Calculated properties

According to r2SCAN molecular dynamics, one impact of a neutral 50 eV Ar atom on chlorinated monoclinic HfO₂(-111) bearing 2.3 terminal Cl/nm² and 6.9 μ-Cl/nm² (incident along the normal, aimed at a point 0.1 Å from the highest Hf atom, on a line that passes 0.10 Å from Hf at the top and 1.27 Å from O 1.5 Å below the top, slab at 0 K, depths below the host's highest atom, negative above it) (remark: one trajectory, not a mean) has a depth of the projectile at t = 0.8 fs of -4.77 Å, a depth of the projectile at t = 5 fs of -4.12 Å, a depth of the projectile at t = 9.2 fs of -3.47 Å, a depth of the projectile at t = 13.4 fs of -2.82 Å, a depth of the projectile at t = 17.8 fs of -2.17 Å and a depth of the projectile at t = 22.7 fs of -1.54 Å.
According to ωB97M-V/SMD//B3LYP-D4 with no outer waters, [TiO(C₃H₃O₄)(H₂O)₃]⁺(aq) (distorted octahedral, singlet, ligand bound by 2 carboxyl O, protonated at carboxyl O; ligand, in any protonation state: malonate) has an E(HOMO) of -10.698 eV, a LUMO level (possibly a diffuse orbital) of 0.059 eV, a gas-to-solution transfer energy (continuum solvent model) of -427.6 kJ/mol and a dipole moment in the center-of-mass frame of 19.37 D.
According to HSE06 on r2SCAN geometries, an O atom (bonded to 2 Ga and 1 Zn; 3.95 Å from the defect) at an O vacancy (charge +2; the missing O was bonded to 2 Ga and 1 Zn; nearest metals Zn at 1.9 Å, Ga at 2.5 Å, Ga at 2.8 Å, Ga at 2.8 Å and Ga at 3.2 Å) in amorphous Ga-Zn oxide (Ga:Zn = 2:1) (remark: such values missed their lab check; a learned potential made the glass) has a ¹⁷O quadrupolar coupling constant C_Q of 4.98 MHz.
According to r2SCAN+rVV10, a single Zn adatom on Si(111), with one F on each top Si atom (remark: this method missed its lab check on metal adatoms; an idealized termination) has an adsorption energy relative to the free atom (negative = bound) of -0.091 eV.
At the r2SCAN on HSE06 geometries level, a defect pair of S at the N position and Ca at the Ga position in wurtzite gallium nitride (charge +1, spin 1/2, about Cs symmetry, nucleus: Ga with 4 N at 1.92 to 1.95 Å, 1.95 Å from the atom with the most spin, mean of 2 alike) (remark: the isotropic part lacks core polarization; in a test radical the isotropic part was over 25% off the all-electron value) shows a gallium-69 contact hyperfine constant of -90.7 MHz and a ⁶⁹Ga anisotropic hyperfine parameter b (A∥ = a + 2b) of 1.90 MHz.
According to HSE, Hf on In's site next to Li on Zn's site in InGaZnO4 in P2/m (Ga and Zn ordered in rows, charge +1, spin 1/2, on the In site with 6 O at a mean 2.19 Å, about C1 symmetry, nucleus: Ga with 5 O at 1.86 to 2.11 Å, 1.97 Å from the atom with the most spin, the higher in isotropic coupling's size of 2 such) (remark: the isotropic part lacks core polarization) has a gallium-69 contact hyperfine constant of -66.2 MHz and a ⁶⁹Ga anisotropic hyperfine parameter b (A∥ = a + 2b) of -1.04 MHz.
At the RPBE//r2SCAN+rVV10 level, a neutral O atom on C's site in 4H-SiC(11-20) surface covered with H atoms (simulation box cross-sectional area: 1.07 nm2) (remark: r2SCAN+rVV10 missed its lab check; the dopant has lost some of that site's bonds) shows a ΔE_seg from layer 5 to layer 3 (negative = favourable) of -0.15 eV and a segregation energy from the fifth atomic layer to the top atomic layer, with that site's H gone to the gas as ½ H2 (negative if favourable) of -1.54 eV.
At the ωB97M-V//ωB97X-D3(BJ) level, gaseous GeH2(hmds) (name: (bis(trimethylsilyl)amido)dihydridogermanium) (remark: not checked against measurements) shows an EA_adiab of 1.98 eV.
According to r2SCAN+rVV10, amorphous Si₂N₂O (1.7 NH₂, 3.4 OH, 3.4 NH per nm²) with 3.4 HF per nm² adsorbed (periodic surface cell, 1.18 nm² in area) (remark: a rebuilt layer, which a real surface needn't reach; one patch of a glass that a learned potential made; the starting surface has a lower form) has a broken backbonds per supercell of 8.
At the PBEsol on r2SCAN geometries level, Ge at the Mo position in dimolybdenum nitride in I4₁/amd, tetragonal (remark: not checked against measurements; the host's order may not be its lowest; the perfect host can distort, which makes this less sure; may not be converged with the cell's size) shows a Ge impurity formation energy, referenced to bulk Ge and bulk Mo of 1.31 eV.
According to HSE06 (partly with r2SCAN force constants) + T-matrix and Boltzmann transport, Nb at the Ga position in beta-gallium oxide (octahedral Ga site, charge state +1, 1 unpaired electron, no phonon–free-carrier scattering, 1×10²⁰ cm⁻³) (remark: the same calculation in r2SCAN missed its lab check on dopants that give free carriers; leaves out scattering by the defect's spin or reorientation) has an average phonon-defect relaxation rate 1/τ at 1.5 THz, mass mismatch only of 0.052 ns⁻¹, an average phonon-defect relaxation rate 1/τ at 2 THz, mass mismatch only of 0.21 ns⁻¹, an average phonon-defect relaxation rate 1/τ at 3 THz, mass mismatch only of 1.6 ns⁻¹, an average phonon-defect relaxation rate 1/τ at 4 THz, mass mismatch only of 9.7 ns⁻¹ and an average phonon-defect relaxation rate 1/τ at 6 THz, mass mismatch only of 6.3 ns⁻¹.
At the optB88-vdW//rev-vdW-DF2 level, the reaction Ir(acac)3(g) + 9 O3(g) → Ir(s) + 15 CO(g) + 21/2 H2(g) + 9 O2(g) (acac: acetylacetonate) (remark: this method missed its lab check, putting depositions too far uphill) shows a reaction energy without zero-point or thermal corrections of -10.94 eV, a free energy of reaction, ΔG_r, at 200 °C and a partial pressure of 1 bar for each gas of -30.87 eV, a free energy of reaction, ΔG_r, at 300 °C and a partial pressure of 1 bar for each gas of -34.42 eV and a free energy of reaction, ΔG_r, at 400 °C and a partial pressure of 1 bar for each gas of -37.96 eV.
At the LAK with a full core hole on r2SCAN geometries level, an O atom (neighbours In at 2.07 Å (which has 4 O), In at 2.11 Å (5 O), In at 2.14 Å (5 O); 2.1 Å from the defect) at an O vacancy (charge +2; the missing O was bonded to 4 In; nearest metals In at 2.2 Å, In at 2.6 Å, In at 2.7 Å, In at 2.8 Å and In at 3.6 Å) in amorphous In2O3 (1 eV broadening, energy scale calibrated to ZnO's measured peak) (remark: not checked against measurements; a learned potential made the glass; includes a lasting rearrangement of the glass) shows a peak absorption cross section at the oxygen K edge (1st peak out of 3) of 1.29 Mb, an oxygen K-edge photoabsorption cross section at peak 2 of 3 of 0.55 Mb and a photoabsorption cross-section σ at the 3rd of 3 O K-edge peaks of 0.32 Mb.
According to r²SCAN, Ga-doped, O-deficient tetragonal ZrO₂ (P42/nmc) with Ga on 6.25% of cation sites and compensating vacancies on 1.56% of O sites (in-plane cell vectors of the polar phase's (111) plane scaled by 0% biaxial strain, own orientation of lowest energy, one special quasi-random Zr₃₀Ga₂O₆₃ cell) (remark: the same calculation in r2SCAN+rVV10 missed its lab check) has an energy relative to the polar o-phase (Pca2_1) film of 1.2 meV per formula unit.
According to RPBE//rev-vdW-DF2, the reaction Si₃H₈* → SiH₃SiHSiH₃* + H* on Si-terminated IrSi(011) (axes b < a < c) precovered with 8.9 Cl per nm² (slab area 1.57 × 10⁻¹⁴ cm² per cell) (remark: any barrier to entering the layer is left out) has an E_TS relative to the gas-phase reactant of 2.21 eV.
According to PBEsol on HSE06 geometries, a defect pair of Ti at the Si position and S at the C position in 4H-silicon carbide (4H polytype, charge +1, spin 1/2, on the quasi-cubic site of C and the quasi-cubic site of Si, about Cs symmetry, nucleus: Si with 4 C at 1.84 to 1.94 Å, 2.7 Å from the atom with the most spin, mean of 2 alike) (remark: not fully relaxed; the isotropic part lacks core polarization) has an isotropic hyperfine interaction with the ²⁹Si nucleus of -27.8 MHz and an anisotropic part b of the silicon-29 hyperfine interaction (where A∥ = a + 2b) of -0.71 MHz.
According to r²SCAN, Al on Mg's site next to Ga on Mg's site in MgO in Fm-3m (in its lowest form at each charge) (remark: not checked against measurements) has an algebraically smallest eigenvalue of P_ij, the elastic dipole tensor, in the 0 charge state (positive if the crystal expands) of 7.4 eV, a middle principal value of the elastic dipole tensor P_ij at q = 0 (positive = expands the crystal) of 9.9 eV and a maximum eigenvalue of the elastic dipole tensor P_ij for q = 0 (positive = expansive) of 13.0 eV.
According to r2SCAN ΔSCF on r2SCAN+rVV10 geometries, an N atom (bonded to 2 C and Ta, and to Al of the surface; one of 2 alike) of intact adsorbed Ta(NtBu)(NEt2)3 on clean α-Al₂O₃(0001) surface (coverage 0.73 × 10¹⁴ cm⁻²) (remark: its lab check passed, but had no case like this; partly dissociated, with a bond stretched by over 18%) has a N 1s core-level binding energy (CLBE, from the surface's pre-adsorption vacuum level, aligned to one measured peak) of 403.08 eV.
At the ωB97M-V/C-PCM//B3LYP-D4 level, the aqueous cleavage of the Si-O bond of Si(CH3)3-OSiH3 (a cluster model of a low-k organosilicate) by HF with acetic acid (3 further explicit waters, etchant at 1 mol/L, its parts already together, direct path with no adduct) (remark: this method missed its lab check) shows a Gibbs free energy of association of the separated reactants into the reactant complex at 25 °C of 32.0 kJ/mol.
At the rev-vdW-DF2 level, Si₃H₈* → SiH₃SiHSiH₃* + H* over RuSi(110) in the CsCl structure type, Ru/Si-terminated, carrying 6.2 CO/nm² (slab area 0.97 × 10⁻¹⁴ cm² per cell) (remark: this method missed its lab check on clean surfaces' barriers; an adsorbed state may be short-lived; the barrier may be too high, as the path starts above the reactants' lowest state) shows an E_a of the reverse step, with the products adsorbed apart as the reference of 0.96 eV.
At the LAK on r2SCAN geometries level, a Zn atom (bonded to 4 O; 3.98 Å from the defect) at an O vacancy holding one H (charge +1; as H on metal; the missing O was bonded to 4 Zn; nearest metals Zn at 1.9 Å, Zn at 2.0 Å, Zn at 2.1 Å, Zn at 2.7 Å and Zn at 3.4 Å) in a-InZnO (In:Zn = 1:3) (remark: such values missed their lab check; a learned potential made the glass) shows a QCC C_Q for Zn-67 of 26.2 MHz.
According to transition-state theory on r2SCAN+rVV10, one Sn adatom on H-terminated Ru(0001) with H in every fcc hollow (remark: this method missed its lab check on barriers) has a hop frequency per pathway in the easiest direction at 25 °C of 17 s⁻¹, a hop frequency per pathway in the easiest direction at 100 °C of 3200 s⁻¹, a hop frequency per pathway in the easiest direction at 250 °C of 1.2e+06 s⁻¹ and a hop frequency per pathway in the easiest direction at 400 °C of 3.4e+07 s⁻¹.
At the r2SCAN on r2SCAN+rVV10 geometries level, a surface Cu atom (bonded to 9 Cu, and to C of the adsorbate; 0.1 Å above the adsorbate-free surface's top heavy atom; one of 6 alike) beside the adsorbed product of the step AlMe2* → AlMe* + Me* (earlier: AlMe3 monomer dissociates at its bond to Me) on bare (111)-oriented copper surface (coverage 1.14 × 10¹⁴ cm⁻²) (remark: the product may have lower forms) shows a Bader effective charge of copper in the ground state of 0.13 e, a final-state Bader charge of Cu, including the core-hole charge of 0.63 e and a peak-to-peak variation of the initial-state copper 2p3/2 shift among like atoms of 0.12 eV.
At the PBEsol on rescaled r2SCAN geometries level, a free-standing wire, 0.63 nm across and running along [100], of Cu₃Al in Pmmn, orthorhombic (repeat unit Al₃Cu₈ (11 atoms), axes chosen so that a is shorter than b) (remark: this method missed its lab check on elements' work functions) shows a work function Φ of 4.03 eV.